DFT results

Within r2SCAN+SOC, substitutional indium on the magnesium site (In_Mg) in Hg3MgS4 in P-43m (1 in 4) is found to have a ΔE_sub of 2.03 eV. Within MACE-MPA-0 (machine-learned potential), Ga2ScAlO6 in R3 is found to have a GH of 85.07 GPa, a Young's modulus (Voigt–Reuss–Hill average) of 222.2 GPa, a maximum phonon frequency at Γ (simulation cell) of 657.0 1/cm, an excess enthalpy over a mechanical mixture of R3c GaAlO3 and R3c GaScO3 of 18.77 meV/atom, a νH of 0.306 and a polycrystalline P-wave velocity of 7.781 km/s. A neutral gallium-on-platinum antisite defect (Ga_Pt) (site 2 of 4) in GaPt9Hf2 in P4/mmm (24-atom cell, from the pure elements) was studied in GGA-PBEsol, where its formation energy equals 1.05 eV. Ru4Sb3AsS4 in P1 was studied in AK13 (remark: doubtful), where its directionally averaged hole effective mass (harmonic mean) equals 0.737 m_0. Within GGA-PBEsol, Al4IrFe3 in P4/mmm is found to have a lattice parameter a of 4.086 Å, a lattice parameter c of 5.762 Å, a density ρ of 8.073 g/cm^3, an average distance from each atom to its closest neighbor of 2.484 Å and a mean Ir–neighbor distance (8 nearest neighbors) of 2.532 Å. Within PET-OMat-S (machine-learned potential), Gd2Co2Pb5Si in Amm2 is found to have an average volume per atom of 24.6 A^3/atom. Within HSE, a (100)-oriented Zr2Sr2Sb2OF2 surface in I4/mmm (6.5 Å film) is found to have a computed Eg of 0.00 eV. A neutral missing tin atom (v_Sn) in SnFe3Ta2 in P63/mmc (36-atom cell, from the pure elements) was studied in SevenNet-0 (machine-learned potential), where its formation energy equals 1.31 eV. WLuO4 in P2/c was studied in r²SCAN, where its lattice parameter a equals 5.048 Å, its unit cell dimension b equals 5.503 Å, its lattice parameter c equals 5.142 Å, its density ρ equals 9.925 g/cm^3, its average distance from each atom to its closest neighbor equals 1.955 Å and its ∠(a, c) of the conventional cell equals 97.91 degrees. Within GGA-PBEsol, substitutional copper on the silicon site (Cu_Si) (site 1 of 2) in iron disilicide in Cmce (1 in 16) (remark: doubtful: the moment doesn't fit the electron count, so bands are partly filled on this k-mesh) is found to have a net μ_spin per cell of 1.361 Bohr magnetons and a largest atomic spin magnetic moment of 0.473 Bohr magnetons. Within r²SCAN, a (010)-oriented Ca2N2I surface in C2/c (4.1 Å film) is found to have a surface energy of 0.60 J/m^2. Within rev-vdW-DF2, the (100) surface of Cd2SnGeAs4 in I-4 (15.1 Å film) is found to have an electron affinity (EA) of 4.07 eV. A neutral sulfur-on-magnesium antisite defect (S_Mg) in Co3CrMg2S8 in R-3m (28-atom cell) was studied in r2SCAN+rVV10 (remark: not the ground state; doubtful: the moment doesn't fit the electron count, so bands are partly filled on this k-mesh), where its net μ_spin per cell equals 6.222 Bohr magnetons and its largest atomic spin magnetic moment equals 2.786 Bohr magnetons. Within AM05, V3Ba2O9 in P21 (remark: doubtful) is found to have a computed maximum gap around the Fermi energy of 1.916 eV. Within r²SCAN, a 2D form of Mo2SSe3 in Pmc21 (2 layers) (remark: doubtful) is found to have an E_vac − E_VBM of 5.71 eV. CaNbO3 in Pnma was studied in GGA-PBEsol, where its formation enthalpy equals -2.90 eV atom⁻¹.